otherwise H-covered Si(001)-2×1, reaction F* + H* → HF(g) (recombinative desorption) at the two atoms of one dimer (Si-F and Si-H), 2.36 nm² cell by HSE06-D3(BJ)//r2SCAN+rVV10 (remark: its k-points omit Γ, so the gap may be too wide) -> calculated gap of the thin slab with its surface states (before the step) 2.39 eV, highest occupied level of the slab (before the step, relative to vacuum) -5.73 eV, lowest unoccupied level of the slab (before the step, relative to vacuum) -3.34 eV, calculated gap of the thin slab with its surface states (after the step, with any gaseous product gone) 1.55 eV, highest occupied level of the slab (after the step, with any gaseous product gone, relative to vacuum) -5.34 eV, lowest unoccupied level of the slab (after the step, with any gaseous product gone, relative to vacuum) -3.79 eV
conversion of [WO(C4H4O6)(OH)2(H2O)] to [WO2(C4H4O6)(OH)]⁻ in water by H⁺ dissociation coupled with H2O elimination, ligand, in any protonation state: L-tartrate by ωB97M-V/C-PCM//B3LYP-D4 with no outer waters and a literature proton hydration energy (remark: the same calculation in ωB97M-V/SMD missed its lab check) -> pKa at 25 °C -3.7
dissociative electron attachment to gas-phase SiH2FCl yielding Cl⁻ and SiH2F by r2SCAN-D4//ωB97X-D3(BJ) (remark: not checked against measurements) -> thermochemical threshold energy at 0 K 1.22 eV
cubic BAs, substitutional antimony impurity at the arsenic site, charge state 0, 1×10²⁰ defects per cm³ by PBEsol (partly with r2SCAN force constants) + T-matrix and Boltzmann transport (remark: the same calculation in r2SCAN missed its lab check) -> reduction of the lattice thermal conductivity at 300 K 82 %, added thermal resistivity at 300 K 3.7 m K/kW
amorphous SiO2 capacitor with Mo(110) electrodes and 1.8 excess O atoms per nm², O atom (bonded to 3 Mo at 2.00 to 2.10 Å; 1.2 Å outside the electrode's outer plane) in a stack by LAK ΔSCF on r2SCAN geometries (remark: atoms' shifts narrowly missed their lab check; one small model of the interface; the stack has a lower, rebuilt form; the shift's zero is unsure by a few tenths of an eV) -> core-level O 1s binding-energy shift (relative to the mean line 3 to 5.5 Å from the metal in the amorphous SiO2) -2.41 eV
a-InGaZnO4 at a low density of 5.53 g/cm³, 24 In atoms, quenched sample no. 1, free of defects by LAK on r2SCAN geometries (remark: such values missed their lab check, which had only other elements; a learned potential made the glass) -> mean size of the quadrupole coupling C_Q of ¹¹⁵In (over all) 203 MHz, mean size of the quadrupole coupling C_Q of ¹¹⁵In (over the 11 bonded to 5 O) 223 MHz, mean size of the quadrupole coupling C_Q of ¹¹⁵In (over the 13 bonded to 6 O) 185 MHz
dissociation of adsorbed SiH2CH3 into SiHCH3* and H* on Si-terminated NbSi2(10-12) by r2SCAN+rVV10//rev-vdW-DF2 (remark: not checked against measurements) -> reaction energy (each species adsorbed separately) -0.39 eV
GaN, iron–vacancy defect pair (Fe(Ga)–V(N)), charge +2, spin 2, about Cs symmetry, nucleus: Ga with 4 N at 1.94 to 1.97 Å, 3.03 Å from the atom with the most spin, mean of 2 alike by r2SCAN on HSE06 geometries (remark: the isotropic part lacks core polarization; in a test radical the isotropic part was over 25% off the all-electron value) -> isotropic ⁶⁹Ga hyperfine coupling a 8.44 MHz, axial ⁶⁹Ga hyperfine coupling b (A∥ = a + 2b) 1.17 MHz
glassy W2C, NM calculation by PBEsol on rescaled r2SCAN cells (remark: not checked against measurements; a learned potential made the glass) -> density 16.73 g/cm³
HCl on (2×1) Si0.5Ge0.5(100) with the dimer dangling bonds saturated by hydrogen, one H per dimer atom, associative (non-dissociative) adsorption at 0.82 nm⁻² by RPA@PBEsol//r2SCAN+rVV10 (remark: not checked against measurements; one random arrangement of the alloy) -> adsorption energy (negative if bound) -0.14 eV
gaseous ZrCl4, name: zirconium tetrachloride by ωB97M-V without VV10//ωB97X-D3(BJ) (remark: not checked against measurements) -> mean static electronic polarizability 14.3 Å³
*CCN → *C2 + *N on t-WSi2(112) (tetragonal phase, Si-terminated) by harmonic transition-state theory on optB88-vdW//rev-vdW-DF2 (remark: the same calculation in rev-vdW-DF2 missed its lab check on barriers; a much lower path may exist) -> log10 of the forward rate constant in s⁻¹ (200 °C) -4.2, log10 of the forward rate constant in s⁻¹ (300 °C) -1.2, log10 of the forward rate constant in s⁻¹ (400 °C) 0.9, log10 of the backward rate constant in s⁻¹ (300 °C, per site at unit coverages) 1.4
β-Ga2O3 (space group C2/m), C on O's site next to Ti on Ga's site, in its lowest form at each charge by DFT-HSE06 (remark: not checked against measurements) -> lowest principal value of the elastic dipole (positive if it expands the crystal) (charge +1, Fermi level at the valence band top) -4.2 eV, middle principal value of the elastic dipole (positive if it expands the crystal) (charge +1, Fermi level at the valence band top) 8.8 eV, highest principal value of the elastic dipole (positive if it expands the crystal) (charge +1, Fermi level at the valence band top) 11.3 eV
aqueous Hf–N bond scission via acid hydrolysis with H3O⁺ in a Hf(OH)3-NH2 cluster representing the oxidized surface of hafnium nitride, reactants plus 3 explicit H2O, etchant conc. 1 M, hydrolysis route by LC-ωPBE-D3(BJ)/SMD//B3LYP-D4 (remark: this method missed its lab check; includes the metal's uptake of water; the metal may hold too few waters) -> Gibbs energy of the reactant complex relative to the separated reactants (25 °C) -142.7 kJ/mol, Gibbs energy of the transition state relative to the separated reactants (Hf-N breaks, 25 °C) -89.9 kJ/mol, Gibbs energy of the product complex relative to the separated reactants (25 °C) -134.8 kJ/mol
Ru (space group Fm-3m), H interstitial at the (111) ISF, referenced to its energetically preferred bulk position by RPBE on rescaled r2SCAN geometries (VASP) (remark: not checked against measurements) -> site energy (2.2 Å from the fault's middle, beside 6 Ru) 0.134 eV, site energy (4.3 Å from the fault's middle, beside 6 Ru) 0.015 eV
hydroxylated monoclinic HfO2(-111), with 2.3 terminal OH and 2.3 bridging OH per nm², band of the Hf-Cl stretch of Cl bonded to Hf (mixed with the skeletal bend at Hf bonded to three Cl and three O; skeletal bend at Hf bonded to Cl and six O; one mode per cell) at the reacting site before the step O-H* + O-HfCl3* → (O)2HfCl2* + HCl (earlier: HfCl4 binds at O-H and loses Cl as HCl), 1.3 nm² cell by r2SCAN+rVV10 (remark: less sure, as it couples to atoms that were held) -> share of the named motion in the band 43 %